Ga6PAs5 (C222, orthorhombic)
functional: DFT-LDA
average electron effective mass: 0.04 m0

PtSnTi2S8 (P3m1, trigonal)
functional: HLE17
average electron effective mass: 1.15 m0

BiSb3O8 (C2, monoclinic)
functional: r2SCAN meta-GGA
average electron effective mass: 0.74 m0

TiZrHf2Se8 (C2/m, monoclinic)
functional: HSE06 hybrid DFT
remark: doubtful
average electron effective mass: 0.48 m0

Mg3ZnSeTe3 (Pmm2, orthorhombic)
functional: r2SCAN meta-GGA
average electron effective mass: 0.21 m0

C3ClN (P21/m, monoclinic)
functional: r²SCAN+rVV10+SOC
average electron effective mass: 1.12 m0

YHBr2 (P63/mmc)
functional: LDA+U
average electron effective mass: 0.93 m0

TiSi3C4 (P-4m2, tetragonal)
functional: GFN1-xTB (tight binding)
remark: doubtful
average electron effective mass: 4.82 m0